Simulation summary

Calculations on a nanosheet of SnPtSe$_{4}$ (+2.4% biaxial strain in its plane) with rev-vdW-DF2 yield an E$_{vac}$ − E$_{VBM}$ of 5.78 eV. Calculations on a nanosheet of CdInAlSe$_{4}$ (on the lattice of CdInAlS4) with PBE+D3(BJ) (remark: doubtful) yield an E$_{vac}$ − E$_{VBM}$ of 4.49 eV. Calculations on a nanosheet of WMoS$_{4}$ (-1.5% biaxial strain in its plane) with PBEsol yield an E$_{vac}$ − E$_{VBM}$ of 5.76 eV. Calculations on a nanosheet of gallium selenide (+2.25% biaxial strain in its plane) with PBEsol yield an E$_{vac}$ − E$_{VBM}$ of 5.75 eV. With PBE, we obtain for a nanosheet of germanium selenide an E$_{vac}$ − E$_{VBM}$ of 4.90 eV. With r2SCAN, we obtain for an isolated sheet of ordered AlTe0.25Se0.25S0.5 (remark: doubtful) an E$_{vac}$ − E$_{VBM}$ of 5.59 eV. Calculations on a nanosheet of NbOBrI (+1.5% biaxial strain in its plane) with HSE06@PBE yield an E$_{vac}$ − E$_{VBM}$ of 5.57 eV. Calculations on a nanosheet of tin monoxide with PBE yield an E$_{vac}$ − E$_{VBM}$ of 5.06 eV.